In4N3P (P3m1) was studied in PBE+D3, where its calculated band-gap energy equals 0.00 eV.
Al2Ga2P3As (Pm, #6) (+1.6% uniaxial strain along [100]) was studied in GGA-PBE, where its calculated band-gap energy equals 1.12 eV.